{"formula": "La₃CBr₅", "sg": "C2/c", "xc": "r2SCAN+rVV10", "V/N [A^3/atom]": 29.9}
{"formula": "Y₈Ge₃BiTe₄", "sg": "R3̄m", "xc": "r2SCAN+rVV10", "V/N [A^3/atom]": 28.1}
{"formula": "Ba2MgAg3As4", "sg": "P-4m2", "xc": "r²SCAN", "V/N [A^3/atom]": 23.7}
{"formula": "Ca2Ni3Ga9", "sg": "C2/c", "xc": "r²SCAN", "V/N [A^3/atom]": 15.8}
{"formula": "CeY₂PuO₈", "sg": "Pmmm", "xc": "r²SCAN", "V/N [A^3/atom]": 12.7}
{"formula": "LaNiPdAl", "sg": "R3m", "xc": "r²SCAN", "V/N [A^3/atom]": 19.7}
{"formula": "Ba₂Rh₃InSn₄", "sg": "P4̄m2", "xc": "r²SCAN", "V/N [A^3/atom]": 24.7}
{"formula": "La₆PdAu₂N", "sg": "P2₁/c", "xc": "r²SCAN", "V/N [A^3/atom]": 28.4}